monoclinic (P21/c) HfO2 with Y on 6.25% of the cation sites and compensating vacancies on 1.56% of the O sites, clamped to the polar phase's (001) plane at 0% biaxial strain, in its own lowest orientation, one quasi-random Hf30Y2O63 cell
functional: HSE06 on r2SCAN+rVV10 geometries
remark: not checked against measurements
relative energy with respect to the ferroelectric Pca2_1 film: -47.0 meV per formula unit

clean (101) face of TiO2 in the anatase structure, surface Ti atom (bonded to 5 O, and to O of the adsorbate; 0.8 Å below the adsorbate-free surface's top heavy atom) beside adsorbed atomic O, coverage 0.86 per nm²
functional: HSE06 ΔSCF on r2SCAN+rVV10 geometries
remark: less sure for a transition metal in a compound
Ti 2p3/2 chemical shift referenced to the substrate's own Ti 2p3/2 line: -0.24 eV

W substituting for Al at the Σ5 (310)[001] symmetric tilt grain boundary in θ-CuAl2, 1.1 solute atoms per nm²
functional: r2SCAN + Landauer transport
remark: this method missed its lab check on pure metals' clean boundaries; may include another fault beside the boundary; may not be converged
change in specific resistance relative to the clean grain boundary: 0.268 fΩ m²
specific resistance: 0.770 fΩ m²
average probability of electron reflection: 41.6 %
Landauer conductance per unit area: 0.5405 ×10¹⁵ S/m²

Pbcn-phase Hf0.5Zr0.5O2 supercell with substitutional doping of 3.12 La per 100 cations and 1.56 F per 100 anions, stress-free, one quasi-random Zr16Hf15LaO63F cell
functional: r2SCAN+rVV10
average AIM (Bader) charge of La: 2.19 e
average AIM (Bader) charge of Hf: 2.74 e
average AIM (Bader) charge of Zr: 2.70 e
average AIM (Bader) charge of O: -1.36 e
average AIM (Bader) charge of F: -0.82 e